DFT results

Compound & Space group & Case & Theory & Remark & Mean electron mass [electron masses] \\
\hline
In3GaO6 & R3 & +2% biaxial strain in the (0001) plane & DFT (LDA) & - & 0.17 \\
NaLaHfSnO$_6$ & I$\bar{4}$, #82 & ε_[110] = +0.8%, uniaxial & DFT-PBEsol & - & 0.59 \\
Mg$_4$ZrN$_4$ & P$\bar{4}$3m, #215 & +0.5% (001) biaxial strain & DFT-PBE & - & 0.39 \\
Ca$_3$ZnF$_8$ & Cmmm, #65 & -2.4% (100) biaxial strain & DFT-PBE & - & 0.61 \\
GeC5 & P3m1 & -1.2% biaxial strain in the (0001) plane & DFT-PBEsol & - & 0.44 \\
ordered GaTe$_{0.25}$Se$_{0.5}$S$_{0.25}$ & P3m1, #156 & ε_[11$\bar{2}$0] = -1%, uniaxial & PBE+D3(BJ) & doubtful: the gap is so narrow that the bands may be inverted & 0.12 \\
GaAl$_5$Sb$_6$ & P3m1, #156 & - & DFT (r2SCAN) & - & 0.10 \\
tantala (Ta$_2$O$_5$) & Pmmn, #59 & ε_[001] = +1.5%, uniaxial & GLLB-SC & - & 0.61 \\
ordered In$_{0.5}$Sc$_{0.25}$Al$_{0.25}$N & Cm, #8 & - & r2SCAN+rVV10 & - & 0.21 \\
Pb2HfTiO6 & P4mm & - & DFT-PBE & doubtful & 1.05 \\
ordered GeZr$_{0.5}$Hf$_{0.5}$O$_3$ & P4/mmm, #123 & - & DFT-PBEsol & doubtful & 0.27 \\
GeSi$_2$ & C2/m, #12 & ε_[100] = -1.5%, uniaxial & DFT (LDA) & doubtful: the gap is so narrow that the bands may be inverted & 0.27 \\
CdTeMoO$_6$ & P$\bar{4}$2$_1$m, #113 & ε$_{biax}$ = -4.5% in the (001) plane, all other strains zero & rev-vdW-DF2 & - & 1.22 \\
monoclinic aluminum niobate & - & ε_[001] = +1%, uniaxial & DFT-PBE & - & 1.25 \\
Li$_2$La$_2$Ti$_3$O$_{10}$ & I4/mmm, #139 & 12 GPa & DFT-PBEsol & - & 0.57 \\
ScGaInAlO$_6$ & Cm, #8 & ε_[010] = -0.8%, uniaxial & DFT-PBEsol & - & 0.33 \\
Ba$_2$ScNbO$_6$ & P4/mmm, #123 & -3% (001) biaxial strain & DFT (r2SCAN) & doubtful & 0.44 \\
MgCa$_2$Zn$_2$O$_5$ & R3m, #160 & - & DFT-PBE & - & 0.30 \\
Y$_2$LuScO$_6$ & P3m1, #156 & - & DFT-PBE & - & 1.40 \\
Sc$_2$HfO$_5$ & Cmc2$_1$, #36 & - & DFT (r2SCAN) & doubtful & 1.81 \\
cubic barium zirconate & Pm$\bar{3}$m, #221 & - & DFT-PBE & - & 0.50 \\
Ga5AlN6 & Cm & +3% biaxial strain in the (001) plane, other dimensions held & DFT-PBE & - & 0.15 \\
4H-GeC & P63mc & +2% biaxial strain in the (0001) plane & DFT (r2SCAN) & doubtful & 0.37 \\
InGaAlAs3 & Cm & - & DFT-PBE & - & 0.05 \\